{"compound": "C17H16N2O3", "space_group": "P-1, #2", "method": "r2SCAN+rVV10", "number of electrons in occupied 2p states per N atom": 2.8, "centre of gravity of the occupied N 2p states with respect to the top of the valence band [eV]": -6.77}
{"compound": "Pr2Co15Ga2", "space_group": "R-3m", "method": "r2SCAN", "number of electrons in occupied 4p states per Ga atom": 2.6, "EF-referenced center of mass of the occupied Ga 4p partial DOS [eV]": -4.38}
{"compound": "Cu2Fe3Sb(PO4)6", "space_group": "P1, #1", "method": "r2SCAN+U", "number of electrons in occupied 5p states per Sb atom": 1.1, "centre of gravity of the occupied Sb 5p states with respect to the top of the valence band [eV]": -7.23, "number of electrons in occupied 3p states per P atom": 1.0, "centre of gravity of the occupied P 3p states with respect to the top of the valence band [eV]": -5.33, "number of electrons in occupied 2p states per O atom": 5.1, "centre of gravity of the occupied O 2p states with respect to the top of the valence band [eV]": -3.13}
{"compound": "Ca2PtZn4Ga3", "space_group": "P-4m2, #115", "method": "r2SCAN", "number of electrons in occupied 4p states per Ga atom": 3.3, "EF-referenced center of mass of the occupied Ga 4p partial DOS [eV]": -2.63}
{"compound": "PaCl4F", "space_group": "I4/m", "method": "r2SCAN+rVV10", "number of electrons in occupied 2p states per F atom": 5.4, "centre of gravity of the occupied F 2p states with respect to the top of the valence band [eV]": -4.77}
{"compound": "Mg14ZnCrO16", "space_group": "Pmmm, #47", "method": "r2SCAN+U", "number of electrons in occupied 3d states per Zn atom": 9.9, "centre of gravity of the occupied Zn 3d states with respect to the top of the valence band [eV]": -7.81, "number of electrons in occupied 3d states per Cr atom": 4.5, "centre of gravity of the occupied Cr 3d states with respect to the top of the valence band [eV]": -3.12, "number of electrons in occupied 2p states per O atom": 5.5, "centre of gravity of the occupied O 2p states with respect to the top of the valence band [eV]": -6.08}
{"compound": "clinopyroxene magnesium metagermanate", "space_group": "C2/c, #15", "method": "r2SCAN", "number of electrons in occupied 4s states per Ge atom": 0.5, "centre of gravity of the occupied Ge 4s states with respect to the top of the valence band [eV]": -7.52, "number of electrons in occupied 4p states per Ge atom": 1.0, "centre of gravity of the occupied Ge 4p states with respect to the top of the valence band [eV]": -4.42, "number of electrons in occupied 2p states per O atom": 5.2, "centre of gravity of the occupied O 2p states with respect to the top of the valence band [eV]": -2.68}
{"compound": "Sc4MgC2Te", "space_group": "P-6m2", "method": "r2SCAN", "number of electrons in occupied 3d states per Sc atom": 1.8, "number of electrons in occupied 2p states per C atom": 3.6, "EF-referenced center of mass of the occupied C 2p partial DOS [eV]": -2.30, "number of electrons in occupied 5s states per Te atom": 1.7, "EF-referenced center of mass of the occupied Te 5s partial DOS [eV]": -12.14, "number of electrons in occupied 5p states per Te atom": 4.6}
{"compound": "Li3Sb11S18", "space_group": "P1", "method": "r2SCAN+rVV10", "number of electrons in occupied 5s states per Sb atom": 1.8, "centre of gravity of the occupied Sb 5s states with respect to the top of the valence band [eV]": -8.27, "number of electrons in occupied 5p states per Sb atom": 2.4, "number of electrons in occupied 3p states per S atom": 4.7, "centre of gravity of the occupied S 3p states with respect to the top of the valence band [eV]": -2.72}
{"compound": "CeNb6Cl18", "space_group": "R-3, #148", "method": "r2SCAN+U", "number of electrons in occupied 5d states per Ce atom": 1.5, "number of electrons in occupied 4f states per Ce atom": 1.2, "centre of gravity of the occupied Ce 4f states with respect to the top of the valence band [eV]": -0.78, "number of electrons in occupied 4d states per Nb atom": 3.8, "centre of gravity of the occupied Nb 4d states with respect to the top of the valence band [eV]": -3.32, "number of electrons in occupied 3p states per Cl atom": 5.3}
{"compound": "LaMnZr2N4", "space_group": "Cmcm, #63", "method": "r2SCAN", "number of electrons in occupied 5d states per La atom": 1.5, "EF-referenced center of mass of the occupied La 5d partial DOS [eV]": -4.14, "number of electrons in occupied 4f states per La atom": 0.3, "EF-referenced center of mass of the occupied La 4f partial DOS [eV]": -2.80, "number of electrons in occupied 3d states per Mn atom": 5.3, "EF-referenced center of mass of the occupied Mn 3d partial DOS [eV]": -3.43}
{"compound": "C13H14ClN3O2", "space_group": "P21, #4", "method": "r2SCAN+rVV10", "number of electrons in occupied 2p states per N atom": 3.0, "centre of gravity of the occupied N 2p states with respect to the top of the valence band [eV]": -5.57, "number of electrons in occupied 3p states per Cl atom": 5.1, "centre of gravity of the occupied Cl 3p states with respect to the top of the valence band [eV]": -3.14}
{"compound": "Ra2P7I", "space_group": "P21/m, #11", "method": "r2SCAN+rVV10", "number of electrons in occupied 3p states per P atom": 3.6, "number of electrons in occupied 5p states per I atom": 5.7, "centre of gravity of the occupied I 5p states with respect to the top of the valence band [eV]": -2.75}
{"compound": "Ba3AlSn2O9", "space_group": "P-3m1, #164", "method": "r2SCAN", "number of electrons in occupied 5p states per Ba atom": 5.9, "EF-referenced center of mass of the occupied Ba 5p partial DOS [eV]": -10.03, "number of electrons in occupied 3p states per Al atom": 0.7, "EF-referenced center of mass of the occupied Al 3p partial DOS [eV]": -3.57, "number of electrons in occupied 5s states per Sn atom": 0.6, "EF-referenced center of mass of the occupied Sn 5s partial DOS [eV]": -6.66}
{"compound": "NiPd3Si4", "space_group": "P21/m, #11", "method": "r2SCAN", "number of electrons in occupied 3d states per Ni atom": 8.9, "EF-referenced center of mass of the occupied Ni 3d partial DOS [eV]": -2.86, "number of electrons in occupied 4d states per Pd atom": 9.2, "EF-referenced center of mass of the occupied Pd 4d partial DOS [eV]": -4.71, "number of electrons in occupied 3p states per Si atom": 2.8, "EF-referenced center of mass of the occupied Si 3p partial DOS [eV]": -4.49}
{"compound": "LaIrAl", "space_group": "Pnma, #62", "method": "r2SCAN", "number of electrons in occupied 5d states per La atom": 2.3, "EF-referenced center of mass of the occupied La 5d partial DOS [eV]": -2.68, "number of electrons in occupied 4f states per La atom": 0.2, "EF-referenced center of mass of the occupied La 4f partial DOS [eV]": -1.94, "number of electrons in occupied 5d states per Ir atom": 8.1, "EF-referenced center of mass of the occupied Ir 5d partial DOS [eV]": -2.62}